First-principles data

[PBEsol] Ir3RhAl4 [P2/m]: optical reflectivity at a wavelength of 589 nm = 54.51 %, refractive index n (λ = 589 nm) = 2.781, extinction coefficient k at 589 nm = 3.187, refractive index n (λ = 193 nm) = 2.236, extinction coefficient k at 193 nm = 1.795
[SOGGA] ZnCuO2 [P3m1, trigonal]: optical reflectivity at a wavelength of 589 nm = 9.502 %, refractive index n (λ = 589 nm) = 1.184, extinction coefficient k at 589 nm = 0.681, refractive index n (λ = 193 nm) = 1.804, extinction coefficient k at 193 nm = 0.588
[PBEsol] Ti2Pt8Zn3InGa2 [I4/mmm]: optical reflectivity at a wavelength of 589 nm = 56.22 %, extinction coefficient k at 589 nm = 3.360, extinction coefficient k at 193 nm = 2.042
[PBEsol] Rb2PtF5 [P4/mmm] (remark: doubtful: the k-mesh, or the interpolation on it, may be too coarse): optical reflectivity at a wavelength of 589 nm = 23.95 %, refractive index n (λ = 589 nm) = 0.355, extinction coefficient k at 589 nm = 0.179
[r2SCAN] Al3Zr2 [Fdd2, orthorhombic], biaxially strained by -2% in the (001) plane: optical reflectivity at a wavelength of 589 nm = 50.79 %, refractive index n (λ = 589 nm) = 3.459, extinction coefficient k at 589 nm = 2.869, refractive index n (λ = 193 nm) = 1.740, extinction coefficient k at 193 nm = 2.681
[G0W0+BSE] InSc3O6 [R3, rhombohedral], using the Sc3VO6 cell parameters: optical reflectivity at a wavelength of 589 nm = 13.24 %, refractive index n (λ = 589 nm) = 2.144
[BEEF-vdW] Y2Zn17 [R-3m], +2.4% biaxial strain in the (0001) plane, other dimensions held: optical reflectivity at a wavelength of 589 nm = 72.69 %, refractive index n (λ = 589 nm) = 3.112, extinction coefficient k at 589 nm = 5.355, refractive index n (λ = 193 nm) = 0.259, extinction coefficient k at 193 nm = 1.905
[OFR2] CuAg3Br8 [R-3m, rhombohedral], 4 GPa: optical reflectivity at a wavelength of 589 nm = 29.83 %, refractive index n (λ = 589 nm) = 1.276, extinction coefficient k at 589 nm = 1.447, refractive index n (λ = 193 nm) = 2.434, extinction coefficient k at 193 nm = 0.805
[LDA] B2 TiRu [Pm-3m], +6.75% shear strain between [110] and [001]: optical reflectivity at a wavelength of 589 nm = 62.07 %, refractive index n (λ = 589 nm) = 5.688, extinction coefficient k at 589 nm = 3.906, refractive index n (λ = 193 nm) = 0.783, extinction coefficient k at 193 nm = 2.799
[rev-vdW-DF2] Pt3TeSSe4 [P3m1, trigonal]: optical reflectivity at a wavelength of 589 nm = 58.77 %, refractive index n (λ = 589 nm) = 3.720, extinction coefficient k at 589 nm = 3.717, refractive index n (λ = 193 nm) = 1.643, extinction coefficient k at 193 nm = 1.792
[r2SCAN] Cr2GaC MAX phase [P63/mmc]: optical reflectivity at a wavelength of 589 nm = 48.14 %, refractive index n (λ = 589 nm) = 4.006, extinction coefficient k at 589 nm = 2.416, refractive index n (λ = 193 nm) = 1.798, extinction coefficient k at 193 nm = 3.381
[r2SCAN] SrW2O6 [P-31m]: optical reflectivity at a wavelength of 589 nm = 5.855 %, refractive index n (λ = 589 nm) = 1.638, extinction coefficient k at 589 nm = 0.008, refractive index n (λ = 193 nm) = 1.637, extinction coefficient k at 193 nm = 0.972
[PBEsol] SnIn3 [P6_3/mmc, hexagonal]: optical reflectivity at a wavelength of 589 nm = 91.89 %, refractive index n (λ = 589 nm) = 0.905, extinction coefficient k at 589 nm = 6.402, refractive index n (λ = 193 nm) = 0.147, extinction coefficient k at 193 nm = 1.889
[mBEEF] MoSn2S2Se4 [P3m1], at 3 GPa: optical reflectivity at a wavelength of 589 nm = 28.05 %, refractive index n (λ = 589 nm) = 3.134, extinction coefficient k at 589 nm = 0.578, refractive index n (λ = 193 nm) = 2.182, extinction coefficient k at 193 nm = 2.324
[PBEsol] Al2NiSc [Cmcm, orthorhombic], +3.6% strain along the [100] axis, no transverse cell relaxation: optical reflectivity at a wavelength of 589 nm = 55.40 %, refractive index n (λ = 589 nm) = 2.939, extinction coefficient k at 589 nm = 3.293, refractive index n (λ = 193 nm) = 1.079, extinction coefficient k at 193 nm = 2.450
[MS2] hexagonal tantalum diboride, biaxially strained by +3% in the (10-10) plane: optical reflectivity at a wavelength of 589 nm = 72.97 %, refractive index n (λ = 589 nm) = 1.783, extinction coefficient k at 589 nm = 4.318, refractive index n (λ = 193 nm) = 2.242, extinction coefficient k at 193 nm = 1.959
[PBEsol] CrW3O12 [I4mm, tetragonal]: optical reflectivity at a wavelength of 589 nm = 30.50 %, refractive index n (λ = 589 nm) = 2.958, refractive index n (λ = 193 nm) = 1.000, extinction coefficient k at 193 nm = 1.441
[LAK] barium bismuth oxide (BaBiO3) [Pm-3m, cubic], 6 GPa: optical reflectivity at a wavelength of 589 nm = 0.233 %, refractive index n (λ = 589 nm) = 1.023, extinction coefficient k at 589 nm = 0.095, refractive index n (λ = 193 nm) = 2.334, extinction coefficient k at 193 nm = 0.725
[MS-B86bl] CuYO3 [R-3c, rhombohedral]: optical reflectivity at a wavelength of 589 nm = 28.70 %, refractive index n (λ = 589 nm) = 1.638, extinction coefficient k at 589 nm = 1.493, refractive index n (λ = 193 nm) = 2.392, extinction coefficient k at 193 nm = 0.438
[PBEsol] Al4Co5Ni [P4/mmm, tetragonal], 5 GPa: optical reflectivity at a wavelength of 589 nm = 55.72 %, refractive index n (λ = 589 nm) = 2.408, extinction coefficient k at 589 nm = 3.184, refractive index n (λ = 193 nm) = 2.091, extinction coefficient k at 193 nm = 2.040
[PBEsol] Cu2Ni [P-3m1]: optical reflectivity at a wavelength of 589 nm = 66.14 %, refractive index n (λ = 589 nm) = 1.942, extinction coefficient k at 589 nm = 3.779, refractive index n (λ = 193 nm) = 1.107, extinction coefficient k at 193 nm = 1.833
[TPSSh] strontium dioxide (SrO2) [Pnma, orthorhombic], biaxially strained by +1.6% in the (001) plane: optical reflectivity at a wavelength of 589 nm = 6.553 %, refractive index n (λ = 589 nm) = 1.688, extinction coefficient k at 589 nm = 0.000, refractive index n (λ = 193 nm) = 1.866, extinction coefficient k at 193 nm = 0.131
[PBEsol] Al3Ni2 [I4/mmm, tetragonal]: optical reflectivity at a wavelength of 589 nm = 60.31 %, refractive index n (λ = 589 nm) = 2.852, extinction coefficient k at 589 nm = 3.729, refractive index n (λ = 193 nm) = 1.197, extinction coefficient k at 193 nm = 2.393
[PBEsol] dicalcium ruthenate (Ca2RuO4) [Cmce, orthorhombic], 8 GPa (remark: doubtful): optical reflectivity at a wavelength of 589 nm = 13.09 %, refractive index n (λ = 589 nm) = 2.132, extinction coefficient k at 589 nm = 0.043, refractive index n (λ = 193 nm) = 2.362
[r2SCAN] Pb2HgSnS4 [Pmm2]: optical reflectivity at a wavelength of 589 nm = 45.52 %, extinction coefficient k at 589 nm = 1.895, refractive index n (λ = 193 nm) = 1.097, extinction coefficient k at 193 nm = 1.653
[rVV10] IrTi [Pmma, orthorhombic]: optical reflectivity at a wavelength of 589 nm = 57.15 %, refractive index n (λ = 589 nm) = 4.024, refractive index n (λ = 193 nm) = 0.966, extinction coefficient k at 193 nm = 2.418
[r2SCAN] Al2Cd5 [C2/c, monoclinic]: optical reflectivity at a wavelength of 589 nm = 91.79 %, refractive index n (λ = 589 nm) = 0.812, extinction coefficient k at 589 nm = 6.025, refractive index n (λ = 193 nm) = 0.101, extinction coefficient k at 193 nm = 1.631
[PBEsol] Co8WNb [P4/m, tetragonal]: optical reflectivity at a wavelength of 589 nm = 61.57 %, refractive index n (λ = 589 nm) = 4.129, extinction coefficient k at 589 nm = 4.083, refractive index n (λ = 193 nm) = 0.924, extinction coefficient k at 193 nm = 2.267
[r2SCAN] CdPd2Sc [Fm-3m, cubic]: optical reflectivity at a wavelength of 589 nm = 38.96 %, refractive index n (λ = 589 nm) = 1.972, extinction coefficient k at 589 nm = 2.022, refractive index n (λ = 193 nm) = 1.046, extinction coefficient k at 193 nm = 1.831
[r2SCAN] Pt3NiSi8 [Pm-3m, cubic], biaxially strained by +2.4% in the (110) plane: optical reflectivity at a wavelength of 589 nm = 40.12 %, refractive index n (λ = 193 nm) = 2.084, extinction coefficient k at 193 nm = 2.159
[TPSS] CsCl-type lead(II) telluride: optical reflectivity at a wavelength of 589 nm = 62.84 %, refractive index n (λ = 589 nm) = 4.369, extinction coefficient k at 589 nm = 4.266, refractive index n (λ = 193 nm) = 0.767, extinction coefficient k at 193 nm = 2.038 [lab value: PbTe (Fm-3m): refractive index = 5.48 (at 18520 nm)]
[r2SCAN] ordered Mg0.25Hg0.75Se0.5Te0.5 [Cmmm, orthorhombic]: optical reflectivity at a wavelength of 589 nm = 46.32 %, refractive index n (λ = 589 nm) = 4.198, extinction coefficient k at 589 nm = 2.065, refractive index n (λ = 193 nm) = 1.213, extinction coefficient k at 193 nm = 1.662